When a Ta atom (in Cl2Ta; bonded to 2 Cl, and to 3 O of the surface) of the adsorbed product of the step O-H* + (O)2TaCl3* → (O)3TaCl2* + HCl (earlier: TaCl5 binds at O-H and loses Cl as HCl, then the grafted group loses Cl as HCl to another O-H) on a-SiO2 functionalized with OH at 4.1 groups/nm² (adsorbed at a surface density of 0.69 × 10¹⁴ per cm²) is calculated with r²SCAN ΔSCF on r²SCAN+rVV10 geometries (remark: its lab check passed, but had no case like this; one small patch, and a learned potential made the glass; the surface is metastable, as it has a lower form; its calibration, in a metal, may not carry over; the product may have lower forms; less sure for a transition metal in a compound), the EB(Ta 4f7/2) (adsorbate-free surface E_vac = 0, calibrated to one experimental line) is 33.27 eV. We ran HSE06 ΔSCF on r²SCAN+rVV10 geometries on an O atom (bonded to Mo) of intact adsorbed MoOCl4 on hydroxylated (-111) face of monoclinic-phase HfO2 bearing 2.3 terminal and 2.3 bridging OH groups per square nanometer (adsorbed at a surface density of 0.76 × 10¹⁴ per cm²) (remark: its lab check passed, but had no case like this; partly dissociated, with a bond stretched by over 18%; a bond of the surface opens; less sure, as electrons probably drifted into a level that the hole pulls down) and found that its EB(O 1s) (adsorbate-free surface E_vac = 0, calibrated to one experimental line) is 536.93 eV and its XPS chemical shift of O 1s from the substrate component is 1.74 eV.